First-principles data

According to HSE06 (partly with r2SCAN force constants) + T-matrix and Boltzmann transport, substitutional Hf on the B site (Hf_B) in zinc-blende BP (+1 charge state, Hf displaced from the lattice site on relaxation, without phonon–carrier scattering) (remark: the same calculation in r2SCAN missed its lab check on dopants that give free carriers; from a small supercell, whose images affect the defect strongly) has a lattice thermal conductivity at 300 K (1e17 defects/cm³) of 525 W/(m K), a lattice thermal conductivity at 300 K (1e18 defects/cm³) of 471 W/(m K), a lattice thermal conductivity at 300 K (1e19 defects/cm³) of 302 W/(m K) and a lattice thermal conductivity at 300 K (1e20 defects/cm³) of 103 W/(m K).
At the PBEsol (partly with r2SCAN force constants) + T-matrix and Boltzmann transport level, substitutional Ge on the Si site (Ge_Si) in 4H-SiC in P63mc (4H, Si h-site, charge state 0, defect density 1e20 cm-3, isotropic average) (remark: the same calculation in r2SCAN missed its lab check) shows a lattice thermal conductivity at 300 K (free paths limited by boundaries to 20 nm) of 25.8 W/(m K), a lattice thermal conductivity at 300 K (free paths limited by boundaries to 100 nm) of 56.8 W/(m K) and a lattice thermal conductivity at 300 K (free paths limited by boundaries to 1000 nm) of 107 W/(m K).